Simulation summary

[LDA+U] HfCaN2O8 (P-3, No. 147) (remark: doubtful): directionally averaged hole effective mass (harmonic mean) = 1.732 m_0
[TPSSh] FeTeCl7 (P1, No. 1): net spin moment = 0.56 Bohr magnetons per atom
[DFT (PBEsol)] AlRuZr4C2 (P-6m2, No. 187): density of states within about 0.2 eV of the Fermi energy = 0.600 states/eV per atom
[DFT (PBEsol)] Hf2ScLiO6 (R3, No. 146) (remark: doubtful): directionally averaged hole effective mass (harmonic mean) = 3.378 m_0